Calculated properties

At the LDA level, Si3C2 [Cm, #8] (+0.8% equibiaxial strain in (001)) shows a density of electronic states g(E) within roughly 0.2 eV on either side of the Fermi level of 0.152 states/eV per atom.
At the MACE-MPA-0 (machine-learned potential) level, RbRhSe2 [R-3m] shows a bulk modulus B0 of 48 GPa.
At the HSE06 level, SrCaBr2 [R-3m] shows a Debye temperature from elastic wave velocities of 112.0 K.
At the r²SCAN+SOC level, Ge3BiGaTe6 [R3m, #160] shows a density of electronic states g(E) within roughly 0.4 eV on either side of the Fermi level of 0.293 states/eV per atom.
According to PET-OMAD-S (machine-learned potential), LaPdGaAl [R3m, #160] has a bulk modulus B0 of 82 GPa.
At the PET-OMat-S (machine-learned potential) level, BaSrLa2I10 [C2, #5] shows a ΔHf of -1.71 eV per atom.
According to vdW-DF3-opt1, In3GaAl2P4As2 [Cm, #8] (remark: doubtful: it includes the strain energy of another functional's geometry) has a formation energy referenced to the Cm phases of Ga2AlP2As and In2AlP2As of -4.458 meV per atom.
At the CHGNet 0.3.0 (machine-learned potential) level, Si3C [P-3m1, #164] (ε_[11-20] = +1%, uniaxial) (remark: doubtful: it relaxed to a cell whose proportions differ from the given one's by over 8%) shows a strain energy of 0.328 meV per atom and a longitudinal stress in uniaxial tension (+) or compression (−) of 1.024 GPa.
At the PBEsol level, HfZr2B2 [C2/m] (remark: doubtful: it relaxed to a cell whose proportions differ from the given one's by over 8%) shows an atomic volume of 16.4 Å³/atom.
According to PBEsol, CaPtGe [Imm2, #44] (at 1.5 gigapascals) has a lowest zone-center optical phonon frequency (negative if imaginary) of 79.15 cm^-1.
Experimentally, Ca3Nb2O8 (phase not stated) has a static permittivity of 41 (ceramic, at 8.6 GHz). At the PBEsol level, Ca3Nb2O8 [R-3m] shows a low-frequency dielectric constant of 43.3.
According to rSCAN, Sc2IrNi3 [R-3m, #166] has a density of electronic states g(E) within roughly 0.2 eV on either side of the Fermi level of 0.912 states/eV per atom.